First-principles data

Within DFT-r2SCAN, O-substituted BP (F-43m, P-site dopant fraction 6.25%, dopant concentration 2.7×10²¹ cm⁻³) (periodic array of neutral dopants, at the undoped r2SCAN lattice, site symmetry 3m, no spin-orbit coupling) (remark: not checked against measurements) is found to have a shift due to doping of the lowest-energy majority-spin level arising from the splitting of the valence band maximum (VBM) of -0.408 eV, a spectral weight of the lowest level of the split valence band edge (majority spin) of 13 %, a ΔE_VBM (doped − undoped, 2nd-lowest sublevel, maj. spin) of -0.251 eV, a spectral weight of the second-lowest-energy component of the split valence band maximum in the majority-spin channel of 58 %, a doping-induced shift of the third-lowest split valence-band-edge level (majority spin) of 0.361 eV and a spectral weight of the third-lowest component of the split valence band edge, spin majority of 15 %.
Within TASK on r²SCAN geometries, Cl:MgZnO2 (Pmc2₁) at [Cl] = 6.6×10²⁰ cm⁻³, i.e. 1.56% of the O sites (ordered alloy, periodic array of neutral dopants, site beside 2 Mg and 2 Zn, at the undoped r2SCAN lattice, site symmetry m, no spin-orbit coupling) (remark: not checked against measurements; another form is close in energy, and other methods may prefer it) is found to have a doping shift ΔE_v of the lowest-energy component of the split VB edge of -0.050 eV, a SW of the lowest VBM sublevel of 33 %, a doping-induced shift of the second-lowest VBM-derived level of 0.024 eV and a share of the valence-band-edge spectral weight in the second-lowest split level of 58 %.
MgZnO2 (Pmc21) with Mo on 3.12% of the Mg sites (6.6×10²⁰ cm⁻³) (ordered alloy, periodic array of neutral dopants, at the undoped r2SCAN lattice, site symmetry 1, no spin-orbit coupling) was studied in DFT-r2SCAN (remark: not checked against measurements; another form is close in energy, and other methods may prefer it), where its shift due to doping of the lowest-energy majority-spin level arising from the splitting of the valence band maximum (VBM) equals -0.062 eV, its spectral weight of the lowest level of the split valence band edge (majority spin) equals 31 %, its ΔE_VBM (doped − undoped, 2nd-lowest sublevel, maj. spin) equals 0.017 eV and its spectral weight of the second-lowest-energy component of the split valence band maximum in the majority-spin channel equals 57 %.
O-substituted AlSb (F-43m, Sb-site dopant fraction 6.25%, dopant concentration 1.1×10²¹ cm⁻³) (periodic array of neutral dopants, at the undoped r2SCAN+rVV10 lattice, site symmetry 3m, no spin-orbit coupling) was studied in HSE06 on r²SCAN geometries (remark: not checked against measurements), where its shift due to doping of the lowest-energy majority-spin level arising from the splitting of the valence band maximum (VBM) equals -0.215 eV, its spectral weight of the lowest level of the split valence band edge (majority spin) equals 9 %, its ΔE_VBM (doped − undoped, 2nd-lowest sublevel, maj. spin) equals -0.081 eV, its spectral weight of the second-lowest-energy component of the split valence band maximum in the majority-spin channel equals 50 %, its doping-induced shift of the third-lowest split valence-band-edge level (majority spin) equals 0.063 eV and its spectral weight of the third-lowest component of the split valence band edge, spin majority equals 17 %.
Hg-substituted GaAs (F-43m, Ga-site dopant fraction 6.25%, dopant concentration 1.4×10²¹ cm⁻³) (periodic array of neutral dopants, at the undoped r2SCAN lattice, no spin-orbit coupling) was studied in HSE06 on r²SCAN geometries (remark: not checked against measurements), where its doping shift ΔE_v of the lowest-energy component of the split VB edge equals -0.847 eV, its SW of the lowest VBM sublevel equals 8 %, its doping-induced shift of the second-lowest VBM-derived level equals 0.230 eV and its share of the valence-band-edge spectral weight in the second-lowest split level equals 89 %.
4H-SiC (P63mc) with Mg on 6.25% of the Si sites (3.0×10²¹ cm⁻³) (periodic array of neutral dopants, site beside 4 C (quasi-cubic), at the undoped r2SCAN lattice, site symmetry 3m, no spin-orbit coupling) was studied in LAK on r²SCAN geometries (remark: not checked against measurements; another form is close in energy, and other methods may prefer it; the valence band edge is ill-defined), where its shift due to doping of the lowest-energy majority-spin level arising from the splitting of the valence band maximum (VBM) equals -0.279 eV, its spectral weight of the lowest level of the split valence band edge (majority spin) equals 32 %, its ΔE_VBM (doped − undoped, 2nd-lowest sublevel, maj. spin) equals 0.108 eV and its spectral weight of the second-lowest-energy component of the split valence band maximum in the majority-spin channel equals 63 %.
Within LAK on r²SCAN geometries, Zn2SnO4 (P4122) with W replacing 12.5% of the Zn atoms, i.e. 3.1×10²¹ W atoms per cm³ (periodic array of neutral dopants, site beside 6 O, at the undoped r2SCAN lattice, site symmetry 2, no spin-orbit coupling) (remark: not checked against measurements; the valence band edge is ill-defined) is found to have a shift due to doping of the lowest-energy majority-spin level arising from the splitting of the valence band maximum (VBM) of -0.188 eV, a spectral weight of the lowest level of the split valence band edge (majority spin) of 24 %, a ΔE_VBM (doped − undoped, 2nd-lowest sublevel, maj. spin) of -0.145 eV, a spectral weight of the second-lowest-energy component of the split valence band maximum in the majority-spin channel of 23 %, a doping-induced shift of the third-lowest split valence-band-edge level (majority spin) of 0.027 eV and a spectral weight of the third-lowest component of the split valence band edge, spin majority of 25 %.
Within LAK on r²SCAN geometries, Br-doped wurtzite CdSe (P6₃mc) with Br on 1.39% of the Se sites (2.4×10²⁰ cm⁻³) (periodic array of neutral dopants, at the undoped r2SCAN+rVV10 lattice, no spin-orbit coupling) (remark: not checked against measurements) is found to have a doping shift ΔE_v of the lowest-energy component of the split VB edge of -0.250 eV, a SW of the lowest VBM sublevel of 7 %, a doping-induced shift of the second-lowest VBM-derived level of -0.004 eV and a share of the valence-band-edge spectral weight in the second-lowest split level of 91 %.
Within HSE06 on r²SCAN geometries, diamond-cubic Ge (Fd-3m) with 3.12% of its atoms replaced by Cd (1.4×10²¹ cm⁻³) (periodic array of neutral dopants, at the undoped r2SCAN lattice, no spin-orbit coupling, conduction band edge taken at L) (remark: not checked against measurements) is found to have a doping shift ΔE_v of the lowest-energy component of the split VB edge of -0.874 eV, a SW of the lowest VBM sublevel of 18 %, a doping-induced shift of the second-lowest VBM-derived level of 0.463 eV and a share of the valence-band-edge spectral weight in the second-lowest split level of 79 %.
arsenic-doped 2H-MoTe2 (P63/mmc) at a doping level of 4.1×10²⁰ atoms/cm³ (1.56% Te-site substitution) (bulk layered crystal, periodic array of neutral dopants, at the undoped r2SCAN+rVV10 lattice, no spin-orbit coupling) was studied in r²SCAN on r²SCAN+rVV10 geometries (remark: not checked against measurements), where its energy of the lowest minority-spin VBM-derived level relative to the undoped VBM equals -0.319 eV, its spectral weight of the lowest-energy component of the split valence band maximum in the minority-spin channel equals 14 %, its minority-spin VB edge shift (doped − undoped), second-lowest split level equals 0.100 eV and its host VBM character of the second-lowest VBM-derived minority-spin level equals 84 %.
hafnium-doped 2H-WS2 (P63/mmc) at a doping level of 7.7×10²⁰ atoms/cm³ (4.17% W-site substitution) (bulk layered crystal, periodic array of neutral dopants, at the undoped r2SCAN+rVV10 lattice, no spin-orbit coupling) was studied in r²SCAN on r²SCAN+rVV10 geometries (remark: not checked against measurements; its carriers just fill a band of the ordered array, and might be free in a random alloy), where its doping shift ΔE_v of the lowest-energy component of the split VB edge equals -0.749 eV, its SW of the lowest VBM sublevel equals 10 %, its doping-induced shift of the second-lowest VBM-derived level equals 0.137 eV and its share of the valence-band-edge spectral weight in the second-lowest split level equals 89 %.
Within TASK on r²SCAN geometries, Ce_Ti-doped cubic SrTiO3 (Pm-3m) at 12.5% Ti-site occupancy (2.1×10^21 cm^-3) (periodic array of neutral dopants, at the undoped r2SCAN lattice, no spin-orbit coupling) (remark: not checked against measurements; forms that distort the whole host were lower) is found to have a doping shift ΔE_v of the lowest-energy component of the split VB edge of -0.174 eV, a SW of the lowest VBM sublevel of 10 %, a doping-induced shift of the second-lowest VBM-derived level of -0.073 eV and a share of the valence-band-edge spectral weight in the second-lowest split level of 87 %.
Within HSE06 on r²SCAN geometries, Zn2SnO4 (P4122) with F replacing 6.25% of the O atoms, i.e. 3.1×10²¹ F atoms per cm³ (periodic array of neutral dopants, site beside 3 Zn and 1 Sn, at the undoped r2SCAN lattice, site symmetry 1, no spin-orbit coupling) (remark: not checked against measurements; another form is close in energy, and other methods may prefer it) is found to have a doping shift ΔE_v of the lowest-energy component of the split VB edge of -0.046 eV, a SW of the lowest VBM sublevel of 44 %, a doping-induced shift of the second-lowest VBM-derived level of 0.052 eV and a share of the valence-band-edge spectral weight in the second-lowest split level of 30 %.
Within DFT-r2SCAN, 3C-SiC (F-43m) containing 1.5×10²¹ cm⁻³ of substitutional Mg_Si (3.12% of the Si sublattice) (periodic array of neutral dopants, at the undoped r2SCAN lattice, no spin-orbit coupling) (remark: not checked against measurements; its carriers are neither clearly free nor bound; the valence band edge is ill-defined) is found to have an energy of the lowest minority-spin VBM-derived level relative to the undoped VBM of -0.225 eV, a spectral weight of the lowest-energy component of the split valence band maximum in the minority-spin channel of 62 %, a minority-spin VB edge shift (doped − undoped), second-lowest split level of 0.598 eV and a host VBM character of the second-lowest VBM-derived minority-spin level of 36 %.
ZnO (P63mc) with V on 1.39% of the Zn sites (5.9×10²⁰ cm⁻³) (periodic array of neutral dopants, at the undoped r2SCAN lattice, no spin-orbit coupling) was studied in LAK on r²SCAN geometries (remark: not checked against measurements), where its shift due to doping of the lowest-energy majority-spin level arising from the splitting of the valence band maximum (VBM) equals -0.286 eV, its spectral weight of the lowest level of the split valence band edge (majority spin) equals 12 %, its ΔE_VBM (doped − undoped, 2nd-lowest sublevel, maj. spin) equals 0.010 eV and its spectral weight of the second-lowest-energy component of the split valence band maximum in the majority-spin channel equals 82 %.
Within HSE06 on r²SCAN geometries, the 4H polytype of SiC (P6₃mc) with lead substituted for 6.25% of its carbon atoms (3.0×10²¹ dopants per cm³) (periodic array of neutral dopants, site beside 4 Si (hexagonal), at the undoped r2SCAN lattice, site symmetry 3m, no spin-orbit coupling) (remark: not checked against measurements; the structure may be peculiar to so small a cell; another form is close in energy, and other methods may prefer it; the doped cell is a semimetal) is found to have a doping shift ΔE_v of the lowest-energy component of the split VB edge of -0.354 eV, a SW of the lowest VBM sublevel of 70 %, a doping-induced shift of the second-lowest VBM-derived level of 3.813 eV and a share of the valence-band-edge spectral weight in the second-lowest split level of 11 %.